DFT results

DFT (PBE) gives the (110) surface of ZrCoBi in F-43m (8.8 Å film) a surface energy per unit area of 1.4 J m⁻².

DFT-LDA predicts that the (110) surface plane of zinc blende aluminum phosphide in F-43m (15.5 Å film) (remark: doubtful: it includes the strain energy of another functional's geometry) has a surface energy per unit area of 1.1 J m⁻².

r2SCAN meta-GGA gives the (010) surface plane of AgAl3 in R-3m (7.2 Å film) (remark: doubtful: it includes the strain energy of another functional's geometry) a surface energy per unit area of 1.0 J m⁻².

SevenNet-0 (machine-learned potential) gives the (010) surface plane of Ba2LaTaO6 in C2/m (12.3 Å film) a surface energy per unit area of 0.9 J m⁻².

WC gives the (100) surface plane of Co2HfSi2 in I4/mmm (3.7 Å film) (remark: doubtful: it includes the strain energy of another functional's geometry) a surface energy per unit area of 2.7 J m⁻².

r2SCAN meta-GGA gives the (110) surface plane of zinc blende gallium phosphide in F-43m (15.4 Å film) (remark: doubtful: it includes the strain energy of another functional's geometry) a surface energy per unit area of 0.9 J m⁻². Measurements on it find a surface energy of 1.9 J/m² (zinc-blende, (110) face).

PET-OMAD-S (machine-learned potential) gives the (100) surface plane of PbSiGe2 in Pmn21 (8.4 Å film) a surface energy per unit area of 0.8 J m⁻².

LAK predicts that the (010) surface plane of In2GaAlAs4 in Cm (6.3 Å film) (remark: doubtful: it includes the strain energy of another functional's geometry) has a surface energy per unit area of 0.7 J m⁻².

DFT (PBE) predicts that the (110) surface plane of tantalum (Ta) in Im-3m (9.3 Å film) (remark: doubtful: it includes the strain energy of another functional's geometry) has a surface energy per unit area of 2.3 J m⁻². Experiment gives Ta (bcc, Im-3m) a mean surface energy of 2.9 J/m² (value for 0 K).

PET-MAD-S 1.6 (machine-learned potential) predicts that the (11-20) surface plane of ZrMoN2 in P-6m2 (7.5 Å film) has a surface energy per unit area of 1.8 J m⁻².

PW91 gives the (001) surface of rock-salt ScN in Fm-3m (6.7 Å film) (remark: doubtful: it includes the strain energy of another functional's geometry) a surface energy per unit area of 1.1 J m⁻².

r2SCAN meta-GGA gives the (110) surface plane of chalcopyrite silver indium sulfide (6.3 Å film) (remark: doubtful: it includes the strain energy of another functional's geometry) a surface energy per unit area of 0.4 J m⁻².

revPBE gives the (001) surface plane of Ni2Cu3 in Immm (12.4 Å film) (remark: doubtful: it includes the strain energy of another functional's geometry) a surface energy per unit area of 1.5 J m⁻².

DFT (PBE) predicts that the (010) surface plane of WSiGe in Cmmm (15.9 Å film) (remark: doubtful: it includes the strain energy of another functional's geometry) has a surface energy per unit area of 1.7 J m⁻².

DFT-LDA predicts that the (001) surface plane of protactinium dicarbide (PaC2) in I4/mmm (6.1 Å film) (remark: doubtful: it includes the strain energy of another functional's geometry) has a surface energy per unit area of 2.0 J m⁻².

PET-OMAD-S (machine-learned potential) gives the (010) surface plane of InGa4P3As2 in Cm (5.9 Å film) a surface energy per unit area of 0.7 J m⁻².

PET-OMAD-S (machine-learned potential) gives the (010) surface plane of In2GaP2As in Imm2 (6.2 Å film) a surface energy per unit area of 0.7 J m⁻².

RPBE gives the (110) surface plane of β-tin (10.3 Å film) (remark: doubtful: it includes the strain energy of another functional's geometry) a surface energy per unit area of 0.4 J m⁻². In the lab, Sn (I41/amd) shows a mean surface energy of 0.685 J/m² (in Sn vapour, wire stretching).

r2SCAN+rVV10 predicts that the (010) surface plane of HfWO4 in Cmmm (13.9 Å film) (remark: doubtful: it includes the strain energy of another functional's geometry) has a surface energy per unit area of 1.2 J m⁻².

PET-OMat-S (machine-learned potential) gives the (11-20) surface of YCuTe2 in P3m1 (6.4 Å film) a surface energy per unit area of 0.5 J m⁻².

PET-MAD-S 1.6 (machine-learned potential) predicts that the (010) surface plane of thallium metavanadate (TlVO3) in Pbcm (5.5 Å film) has a surface energy per unit area of 0.3 J m⁻².

EAM (force field) gives the (110) surface plane of CoFe in Pm-3m (3.9 Å film) a surface energy per unit area of 1.8 J m⁻².

DFT (PBEsol) gives the (010) surface plane of IrPtSi2 in P21/m (5.3 Å film) a surface energy per unit area of 2.1 J m⁻².

DFT (PBE) gives the (10-10) surface plane of hexagonal zinc telluride in P63mc (14.8 Å film) (remark: doubtful: it includes the strain energy of another functional's geometry) a surface energy per unit area of 0.2 J m⁻². In the lab, ZnTe (F-43m) shows a surface energy of 0.56 J/m² ((110) face, fracture energy, fracture experiments).

r2SCAN meta-GGA gives the (100) surface of Sr2TiSnO6 in P4/mbm (11.3 Å film) a surface energy per unit area of 1.2 J m⁻².

PET-OMAD-S (machine-learned potential) predicts that the (10-10) surface plane of LiAg in R-3m (5.1 Å film) has a surface energy per unit area of 0.8 J m⁻².

DFT-LDA gives the (11-20) surface of KYF4 in R-3m (4.0 Å film) a surface energy per unit area of 0.5 J m⁻².

DFT (PBEsol) gives the (010) surface of Cd3Se2S in Cmc21 (11.0 Å film) a surface energy per unit area of 0.3 J m⁻².

PET-OMat-S (machine-learned potential) predicts that the (11-20) surface plane of GaAl2Sb3 in P3m1 (6.5 Å film) has a surface energy per unit area of 0.5 J m⁻².

DFT-LDA predicts that the (110) surface of HfPdAl in F-43m (8.7 Å film) (remark: doubtful: it includes the strain energy of another functional's geometry) has a surface energy per unit area of 1.8 J m⁻².

vdW-DF-cx predicts that the (100) surface plane of Mg2Cu2SnSb in Pmn21 (6.5 Å film) (remark: doubtful: it includes the strain energy of another functional's geometry) has a surface energy per unit area of 1.1 J m⁻².

LDA (VWN) gives the (100) surface plane of titanium monosilicide (TiSi) in Cmmm (10.9 Å film) (remark: doubtful: it includes the strain energy of another functional's geometry) a surface energy per unit area of 2.0 J m⁻².